At the r²SCAN level, cubic AlN (F-43m) (under (111)[11-2] shear, all other stress components relaxed) (remark: not checked against measurements) shows an engineering shear strain at the peak stress of 35 %.
At the PBEsol level, W5Si3 (I4/mcm) (W5Si3-type structure, in shear on (110) along [1-11], other stresses relaxed) (remark: not checked against measurements; the crystal gives way abruptly) shows an engineering shear strain at the peak stress of 21.9 %.
At the PBEsol level, cubic AlAs (F-43m) (under (111)[-1-12] shear, all other stress components relaxed) (remark: not checked against measurements; in r2SCAN an instability sets in before the peak) shows an engineering shear strain at the peak stress of 28 %.
At the r²SCAN level, Ru (Fm-3m) (in shear on (111) along [-1-12], other stresses relaxed) (remark: not checked against measurements; in r2SCAN an instability sets in before the peak) shows an engineering shear strain at the peak stress of 24.5 %.
At the RPBE level, hexagonal BeO (P6<sub>3</sub>mc) (wurtzite, (0001)[1-100] shear, all other stress components relaxed) (remark: not checked against measurements) shows an engineering shear strain at the peak stress of 29.8 %.
At the r²SCAN level, hexagonal Os (P6<sub>3</sub>/mmc) (under (0001)[2-1-10] shear, all other stress components relaxed) (remark: not checked against measurements; in r2SCAN an instability sets in before the peak) shows an engineering shear strain at the peak stress of 15.6 %.
According to r²SCAN, cubic ZrN (Fm-3m) (under (110)[1-10] shear, all other stress components relaxed) (remark: not checked against measurements; in r2SCAN an instability sets in before the peak) has an engineering shear strain at the peak stress of 18.8 %.
At the RPBE level, orthorhombic NiGe (Pnma) (MnP-type phase, lattice parameters b < a < c, shear deformation in the (010)[001] system with relaxation of the other stresses) (remark: not checked against measurements) shows an engineering shear strain at the peak stress of 10.5 %.
At the PBEsol level, AlP (F-43m) (in shear on (111) along [1-10], other stresses relaxed) (remark: not checked against measurements) shows an engineering shear strain at the peak stress of 28 %.
According to PBEsol, hexagonal Ti<sub>5</sub>Si<sub>3</sub> (P6<sub>3</sub>/mcm) (Mn<sub>5</sub>Si<sub>3</sub>-type crystal, [2-1-10] shear loading on (01-10), cell otherwise free to relax) (remark: not checked against measurements) has an engineering shear strain at the peak stress of 28 %.
At the PBEsol level, cubic RhAl (Pm-3m) (under (110)[1-11] shear, all other stress components relaxed) (remark: not checked against measurements) shows an engineering shear strain at the peak stress of 28 %.
According to rev-vdW-DF2, hexagonal WSe<sub>2</sub> (P6<sub>3</sub>/mmc) (2H phase, sheared along [2-1-10] on (0001), remaining stresses zero) (remark: not checked against measurements) has an engineering shear strain at the peak stress of 7.0 %.
According to PBEsol, Co (Fm-3m) (in shear on (111) along [-1-12], other stresses relaxed) (remark: not checked against measurements; the functionals may not fail in the same way; in PBEsol an instability sets in before the peak) has an engineering shear strain at the peak stress of 24.5 %.
According to RPBE, hexagonal InN (P6<sub>3</sub>mc) (wurtzite, (0001)[1-100] shear, all other stress components relaxed) (remark: not checked against measurements) has an engineering shear strain at the peak stress of 35 %.
At the PBEsol level, tetragonal Sn (I4<sub>1</sub>/amd) (β-tin type, [001] shear on (110), remaining stresses relaxed to zero) (remark: not checked against measurements; in r2SCAN an instability sets in before the peak) shows an engineering shear strain at the peak stress of 11.3 %.